rhombohedral ZnAlPSe (space group #160)
functional: r2SCAN+rVV10
formation energy: -0.76 eV/atom

tetragonal NaZrIr5Si2 (space group #123)
functional: DFT-r2SCAN
formation energy: -0.59 eV/atom

rhombohedral Er3PdCu (space group #146)
functional: DFT-r2SCAN
formation energy: -0.49 eV/atom

tetragonal NbO2 (space group #141)
functional: DFT-r2SCAN
formation energy: -2.72 eV/atom
expt.: NbO2 (α, I41/a): formation enthalpy -795.3 kJ/mol, or -2.748 eV/atom (298 K)

orthorhombic SrCaI4 (space group #19)
functional: r2SCAN+rVV10
formation energy: -1.86 eV/atom

Pt2PbSb (space group Pmmn)
functional: DFT-PBEsol
formation energy: -0.33 eV/atom

Hf (space group I-43d)
functional: DFT-r2SCAN
formation energy: 0.11 eV/atom

BePtBr6 (space group P1)
functional: DFT-r2SCAN
formation energy: -0.63 eV/atom

tetragonal LiAlSiTe4 (space group #82)
functional: r2SCAN+rVV10
formation energy: -0.49 eV/atom

Co2CrAl (space group Fm-3m)
functional: DFT-r2SCAN
formation energy: -0.20 eV/atom

monoclinic NiSiO3 (space group #14)
functional: DFT-r2SCAN
formation energy: -2.26 eV/atom

Nb9Ga4C8 (space group R-3m)
functional: DFT-r2SCAN
formation energy: -0.54 eV/atom

tetragonal HfP2S6 (space group #84)
functional: r2SCAN+rVV10
formation energy: -0.77 eV/atom

orthorhombic BaPb2Hf2S7 (space group #36)
functional: r2SCANh
formation energy: -1.56 eV/atom

hexagonal Pd6SiTe2 (space group #189)
functional: DFT-PBEsol
formation energy: -0.46 eV/atom

Sb7Te (space group R3m)
functional: r2SCAN+rVV10
formation energy: 0.06 eV/atom